ion-pair production in the gas phase (e + FeBr$_{2}$(CO)$_{4}$ → FeBr(CO)$_{4}$⁺ + Br⁻ + e) was studied in B2GP-PLYP-D3(BJ)//ωB97X-D3(BJ) (remark: not checked against measurements; a ground state's spin is unsure), where its thermodynamic threshold energy at 0 K equals 6.98 eV. Within ωB97M-V//ωB97X-D3(BJ), the gas-phase electron-impact dissociative ionization e + AlCl(NH$_{2}$) → AlCl⁺ + NH$_{2}$ + 2e (remark: not checked against measurements) is found to have a thermodynamic threshold energy at 0 K of 11.58 eV. the gas-phase dissociative ionization e⁻ + InMe2(OSiH3) → InMe2⁺ + SiH3O + 2 e⁻ was studied in PBE0-D3(BJ)//ωB97X-D3(BJ) (remark: not checked against measurements), where its thermodynamic threshold energy at 0 K equals 9.92 eV. the gas-phase ion-pair formation e⁻ + Mo(O)EtCl → Mo(O)Et⁺ (rearranged) + Cl⁻ + e⁻ was studied in CCSD(T)//ωB97X-D3(BJ) (remark: not checked against measurements; some of this molecule's thresholds have a large triples correction; a ground state's spin is unsure), where its thermodynamic threshold energy at 0 K equals 8.34 eV. Within CCSD(T)//ωB97X-D3(BJ), the gas-phase dissociative electron attachment e⁻ + AlMe2(NHMe) → AlMe2⁻ + NHMe (remark: not checked against measurements) is found to have a thermodynamic threshold energy at 0 K of 3.42 eV. Within PBE0-D3(BJ)//ωB97X-D3(BJ), the gas-phase dissociative ionization e⁻ + Ta(OEt) → Ta⁺ + OEt + 2 e⁻ (remark: not checked against measurements; an atom's spin-orbit lowering may be too small; a structure keeps a stray imaginary mode) is found to have a thermodynamic threshold energy at 0 K of 11.65 eV. Within PBE0-D3(BJ)//ωB97X-D3(BJ), the gas-phase dissociative ionization e⁻ + SeH(iPr) → Se(iPr)⁺ + H + 2 e⁻ (remark: not checked against measurements) is found to have a thermodynamic threshold energy at 0 K of 11.59 eV. the gas-phase dissociative electron attachment e⁻ + InH2Ph → InH2⁻ + Ph was studied in ωB97M-V//ωB97X-D3(BJ) (remark: not checked against measurements), where its thermodynamic threshold energy at 0 K equals 1.86 eV. the gas-phase dissociative electron attachment e⁻ + IrMeCl → IrMe + Cl⁻ was studied in CCSD(T)//ωB97X-D3(BJ) (remark: not checked against measurements; a ground state's spin is unsure), where its thermodynamic threshold energy at 0 K equals -0.25 eV. Within CCSD(T)//ωB97X-D3(BJ), the gas-phase dissociative ionization e⁻ + HNEtMe → CH3NHCHCH3⁺ + H + 2 e⁻ (parent molecule: ethylmethylamine) is found to have a thermodynamic threshold energy at 0 K of 9.17 eV. Within r2SCAN-D4//ωB97X-D3(BJ), the gas-phase dissociative ionization e⁻ + AuMe2 → AuMe + CH3⁺ + 2 e⁻ (remark: not checked against measurements) is found to have a thermodynamic threshold energy at 0 K of 11.30 eV. the formation of the N$_{2}$⁺/Ni(CO)$_{2}$⁻ ion pair in electron collisions with free Ni(CO)$_{2}$(N$_{2}$) molecules was studied in B2GP-PLYP-D3(BJ)//ωB97X-D3(BJ) (remark: not checked against measurements; the double hybrid and the other functionals disagree; spin-contaminated), where its thermodynamic threshold energy at 0 K equals 17.78 eV. the gas-phase ion-pair formation e⁻ + SiH3Me → SiH2Me⁺ + H⁻ + e⁻ was studied in PBE0-D3(BJ)//ωB97X-D3(BJ) (remark: not checked against measurements), where its thermodynamic threshold energy at 0 K equals 10.58 eV. Within B2GP-PLYP-D3(BJ)//ωB97X-D3(BJ), the gas-phase dissociative electron attachment e⁻ + PH2(OtBu) → PH(OtBu)⁻ + H (remark: not checked against measurements) is found to have a thermodynamic threshold energy at 0 K of 2.44 eV. Within PBE0-D3(BJ)//ωB97X-D3(BJ), the gas-phase ion-pair formation e⁻ + CoEt(CO)3 → Co(CO)3⁻ + C2H5⁺ + e⁻ (remark: not checked against measurements; the double hybrid and the other functionals disagree) is found to have a thermodynamic threshold energy at 0 K of 8.28 eV. Within r2SCAN-D4//ωB97X-D3(BJ), the gas-phase dissociative ionization e⁻ + Hf(iPr)(OMe)3 → Hf(iPr)(OMe)2 + OCH3⁺ (rearranged) + 2 e⁻ (remark: not checked against measurements) is found to have a thermodynamic threshold energy at 0 K of 12.61 eV.